{"formula": "CoSi", "sg": "P2_13", "case": "S hopping between interstitial positions, exposed to H2S and H2 at 1 bar each, extrapolated from infinite dilution, ignoring compound formation", "xc": "r2SCAN + harmonic transition-state theory", "remark": "not checked against measurements; the small cell strains the interstitial, raising its energy; the small cell strains the saddle, raising its energy", "log₁₀[Φ/(atoms m⁻¹ s⁻¹)] at 100 °C": -84.5, "log₁₀[Φ/(atoms m⁻¹ s⁻¹)] at 400 °C": -38.6, "log₁₀[Φ/(atoms m⁻¹ s⁻¹)] at 800 °C": -17.2}
{"formula": "monoclinic ZrO2", "sg": "P21/c", "case": "Al on Zr's site next to Y on Zr's site, charge -1, spin 1/2, about C1 symmetry, nucleus: Zr with 7 O at 2.03 to 2.35 Å, 2.17 Å from the atom with the most spin", "xc": "HSE", "remark": "this charge is never the stable one", "⁹¹Zr nuclear quadrupole coupling constant (NQCC) [MHz]": -36.9, "quadrupolar asymmetry parameter ηQ": 0.65, "net unpaired spin inside the atomic Voronoi polyhedron [electrons]": -0.020, "spin-up minus spin-down s occupation in the atom's PAW sphere [electrons]": -0.003, "Np↑ − Np↓ in the atom's PAW sphere [electrons]": -0.001, "atomic d spin population ρd (PAW sphere) [electrons]": -0.015}
{"formula": "ferroelectric orthorhombic HfO2", "case": "complex of Ta substituting for Hf and Mg substituting for Hf, global-minimum configuration found for each charge state", "xc": "DD-r2SCAN", "remark": "its two charges lie on unlike sites or axes; not checked against measurements", "E(−1/−2) - E_VBM [eV]": 5.40, "rate of change with pressure of ET − EV for the (-1/-2) level [meV/GPa]": 21, "∂(E_CBM − ε(-1/-2))/∂P [meV/GPa]": -10}
{"formula": "O3 on the fluorinated α-Al2O3 (0001) face with 5.1 on-top F and 5.1 bridging F per square nanometre", "case": "molecular adsorption, coverage 0.73 nm⁻²", "xc": "ωB97M-V//r2SCAN+rVV10", "remark": "not checked against measurements", "adsorption energy E_ads (negative = exothermic) [eV]": -0.60}
{"formula": "short-circuited metal-ferroelectric-metal capacitor of P4mm PbZr0.5Ti0.5O3(001) with LaO-terminated LaNiO3(001) as the metal", "case": "17 cation planes thick, ending in (Zr,Ti)O2, ordered alloy, cubic perovskite LaNiO3 strained to fit the film, abrupt single-domain model, planes counted from the interface that the polarization points away from", "xc": "r2SCAN+rVV10", "remark": "not checked against measurements; the electrode is strained by up to 5.1%", "average atoms-in-molecules (AIM) charge per cation in cation layer 13 [e]": 2.47, "average atoms-in-molecules (AIM) charge per cation in cation layer 14 [e]": 1.41, "average atoms-in-molecules (AIM) charge per cation in cation layer 15 [e]": 2.47, "average atoms-in-molecules (AIM) charge per cation in cation layer 16 [e]": 1.40, "average atoms-in-molecules (AIM) charge per cation in cation layer 17 [e]": 2.44}
{"formula": "monoclinic Ga2O3", "case": "Mo substituting for Ga, charge +1, spin 1, on the Ga site with 6 O at a mean 2.00 Å, about C1 symmetry, nucleus: O with 2 Ga at 1.84 to 1.96 Å and 1 Mo at 2.03 Å, 2.03 Å from the atom with the most spin", "xc": "PBEsol on HSE06 geometries", "¹⁷O isotropic hyperfine coupling constant [MHz]": -1.64, "anisotropic part b of the ¹⁷O hyperfine interaction (A∥ = a_iso + 2b) [MHz]": -4.06, "oxygen-17 quadrupole coupling constant (QCC) [MHz]": 4.44, "net unpaired spin inside the atomic Voronoi polyhedron [electrons]": 0.105}
{"formula": "Mn-for-Ti substitutional defect at the coincidence heterointerface between C54 TiSi2(001) and Ta-terminated WC-type TaN(0001)", "case": "one solute atom per 1.38 nm², matched at 7:19 surface cells, rotated by 4.2°, TaN strained by -1.2% and -1.8%, with a the shortest axis and c the longest", "xc": "r²SCAN", "remark": "not checked against measurements; an idealized interface, with no sites tried inside the TaN; the host has moments that may be an artifact", "E_seg,min (from a substitutional site in bulk TiSi2, negative if bound) [eV]": -0.78}
{"formula": "reaction Al(acac)Cl2* → Al(acac)Cl* + Cl* on Al-terminated NiAl(100)", "case": "acac: acetylacetonate", "xc": "rev-vdW-DF2", "remark": "this method puts whole depositions too far uphill; an adsorbate has partly split", "surface reaction energy ΔE, each adsorbate in its own cell [eV]": -0.20}
{"formula": "polar orthorhombic (Pca21) HfO2 with Gd on 12.5% of the cation sites and compensating vacancies on 3.12% of the O sites", "case": "epitaxially strained to the (111) plane of the polar phase at -2% biaxial strain, in its own lowest-energy orientation, single Hf28Gd4O62 SQS", "xc": "r2SCAN+rVV10", "remark": "not checked against measurements", "shortest pseudocubic lattice parameter [Å]": 5.053, "middle pseudocubic lattice parameter [Å]": 5.090, "longest pseudocubic lattice parameter [Å]": 5.209}
{"formula": "AlN:Mg,Ti (8.33 and 8.33 cat%, respectively), layered hexagonal structure with the layers fixed flat", "case": "pinned to the wurtzite polymorph's (0001) surface mesh, biaxial in-plane strain of +3%, cation disorder from a single Al40Mg4Ti4N48 SQS", "xc": "GGA-PBEsol", "remark": "not checked against measurements", "total energy difference with respect to the wurtzite-phase film [meV per formula unit]": 94.8}
{"formula": "MeOH adsorbed on AlN(0001), with three F for every four top Al atoms", "case": "coverage 1.00 per nm², intact", "xc": "RPBE-D3//r2SCAN+rVV10", "remark": "not checked against measurements; the slab has an unscreened polarization field; a bond of the surface opens", "adsorption energy E_ads (negative = exothermic) [eV]": -2.17}
{"formula": "diamond cubic Si", "case": "complex of the Cr interstitial and a substitutional Zn impurity, charge +1, spin 3/2, about C3v symmetry, nucleus: Cr with 1 Zn at 2.45 Å and 9 Si at 2.57 to 2.87 Å, part of the defect and with the most spin", "xc": "DD-PBE0 on HSE06 geometries", "remark": "transition-metal guests' couplings missed their lab check; may be spin-contaminated; the orbital term is left out, and may be large", "isotropic component of the chromium-53 hyperfine tensor [MHz]": 15.2, "anisotropic hyperfine constant b of ⁵³Cr (A∥ = a + 2b) [MHz]": 1.99}
{"formula": "initially bare ZrN(100) after substitution of 1.2 N per nm², each by 3 F", "case": "reaction N(surface) + 3 HF(g) → 3 F(surface) + NH3(g), simulation cell with a 0.84 nm² cross-section parallel to the surface", "xc": "rev-vdW-DF2//r2SCAN+rVV10", "remark": "not checked against measurements", "avg. reaction energy, zero to current coverage [eV]": -4.00}
{"formula": "amorphous In-Ga-Zn oxide (In:Ga:Zn = 3:2:1)", "case": "In atom (bonded to 6 O at 2.12 to 2.31 Å), defect-free, quenched sample 5", "xc": "r2SCAN with semicore states", "remark": "such values missed their lab check, which had only other elements; a learned potential made the glass", "quadrupole coupling constant C_Q of ¹¹⁵In [MHz]": -166}
{"formula": "α-cristobalite SiO2(101) with 4.9 single silanols per nm²", "case": "band of the antisymmetric Ge-O stretch of OH bonded to Ge (one mode per cell) at the reacting site before the step Ge-O-H* + Hf(NMe2)4 → Ge-O-Hf(NMe2)3* + HNMe2 (earlier: GeCl4 binds at O-H and loses Cl as HCl, then H2O replaces the grafted group's Cl with OH, releasing HCl (three times)), 1.6 nm² cell", "xc": "r2SCAN+rVV10", "remark": "not checked against measurements", "per-cell infrared absorption intensity for light polarized normal to the surface [km/mol]": 86}
{"formula": "a Si vacancy with 3 N in place of 3 C beside it near the interface of nitrided SiO2 on the polar faces of 4H-SiC", "case": "3.2 Å into the 4H-SiC from interface 1, the Si face, (0001), of 4H-SiC against nitrided SiO2", "xc": "HSE", "remark": "one site in one model; the defect moves or rebonds away from this site; its rebonding leaves an atom further out short of a bond; not checked against measurements", "passivation reaction energy (negative if exothermic) exchanging atoms with N2 molecules and graphite (Fermi level at mid-gap of 4H-SiC) [eV]": -8.76}
{"formula": "3C-SiC", "sg": "F-43m", "case": "Co substituting for Si, 3C polytype, charge -2, spin 3/2, about Td symmetry, nucleus: C with 4 Si at 1.88 to 1.89 Å, 5.66 Å from the atom with the most spin, mean of 4 alike", "xc": "HSE", "¹³C hyperfine tensor eigenvalue with the smallest absolute value [MHz]": 0.29, "middle principal component of the carbon-13 HFC tensor (ordered by magnitude) [MHz]": 0.29, "principal ¹³C hyperfine coupling constant of largest magnitude [MHz]": 0.55, "core spin-polarisation contribution to the ¹³C Fermi contact term [MHz]": 0.00}
{"formula": "amorphous MgSiO3", "case": "reaction Si-O + H2 → Si-H + H-O of one molecule with one Si-O bond, at one 1.65 Å bond picked for a low transition state, with the attacked Si bonded to 4 O, and the leaving O to 1 Si and 2 Mg at angles of 93° and 113° to the bond, with the molecule beside it, before it reacts", "xc": "r2SCAN+rVV10", "remark": "a learned potential made the glass", "interatomic distance from the attacked Si center to the leaving-group O [Å]": 1.65, "distance from the molecule-derived attacking H to the attacked Si site [Å]": 2.95, "d(H_attacking–H_transferred) [Å]": 0.75, "d(O_leaving–H_transferred) [Å]": 2.74}
{"formula": "vitreous GeO2", "case": "one He atom, at one cell's bottleneck, in a ring of 7 Ge and 7 O atoms, centred 2.27 Å from the nearest atom of the undisturbed glass, closest contact He to O 2.55 Å", "xc": "PBE0-D3(BJ) on r2SCAN+rVV10 geometries", "remark": "not checked against measurements; a learned potential made the glass", "activation energy for permeation, from the gas phase to the top of the easiest path through the glass [eV]": 0.11, "migration energy Em (deepest site to the peak of the lowest-barrier path across the glass) [eV]": 0.14}
{"formula": "HfSiO4", "sg": "I41/amd", "case": "B on Si's site next to F on O's site, charge +1, spin 1/2, about Cs symmetry, nucleus: O with 1 B at 1.35 Å and 2 Hf at 2.19 to 2.31 Å, 2.41 Å from the atom with the most spin, mean of 2 alike", "xc": "r2SCAN on HSE06 geometries", "remark": "in a test radical the isotropic part was over 25% off the all-electron value", "¹⁷O isotropic hyperfine coupling constant [MHz]": -9.42, "anisotropic part b of the ¹⁷O hyperfine interaction (A∥ = a_iso + 2b) [MHz]": -16.2}
{"formula": "a-In–Ga–Zn–O with cation ratio In:Ga:Zn = 2:1:3", "case": "In atom (with a share of the trapped electrons; neighbours O at 2.15, 2.19, 2.24 and 2.24 Å; nearest metal Ga at 2.66 Å; 4.97 Å from the defect) at interstitial H (charge -1; as a hydroxyl; nearest metals Zn at 2.4 Å, Ga at 2.4 Å, In at 2.6 Å, In at 2.8 Å and Zn at 3.0 Å)", "xc": "r²SCAN", "remark": "not checked against measurements; a learned potential made the glass; metals trap two of the electrons, and in HSE06 such forms are almost never as stable as charge +1; without the cell's charged background, about 0.2 eV higher per unit of positive charge; with the core hole its sign may differ", "initial-state In 1s core-level binding energy shift relative to the In average in the defect-free film [eV]": 0.19, "initial-state In 1s core-level binding energy shift relative to the same atom in the defect-free structure [eV]": -0.55}
{"formula": "Ta(CH3)3(NH)Cl2 adsorbed on N-terminated ε-TaN(10-11)", "xc": "rev-vdW-DF2", "remark": "some starts fell apart, so it may be short-lived", "nearest-neighbour distance from adsorbate Ta to surface Ta [Å]": 3.23, "minimum adsorbate–surface C–Ta distance [Å]": 2.28, "minimum adsorbate–surface H–Ta distance [Å]": 2.25, "minimum adsorbate–surface Cl–Ta distance [Å]": 2.47, "minimum adsorbate–surface N–Ta distance [Å]": 2.11, "r_max(Ta–C), adsorbate-internal bonds [Å]": 2.37}
{"formula": "individual Y atom on a free-standing 1H-MoSe2 membrane with a hole of one Mo atom and the six Se atoms bonded to it", "case": "at the highest point of the minimum-energy path through the sheet", "xc": "r2SCAN+rVV10", "energy required to deform the sheet [eV]": 0.85}
{"formula": "the second transition state in the aqueous cleavage of the Mo-N bond of MoO2(OH)-NHMoO2OH (a cluster model of the oxidised surface of a nitride of Mo) by H3PO4", "case": "3 further explicit waters, etchant at 1 mol/L, a path on which the metal first binds the new group; at this point: H transfer", "xc": "ωB97M-V/SMD//B3LYP-D4", "Mo–N(leaving group) Wiberg bond index": 0.41, "intrinsic atomic orbital partial charge on the central molybdenum atom [e]": 1.86, "leaving-nitrogen IAO charge [e]": -0.94}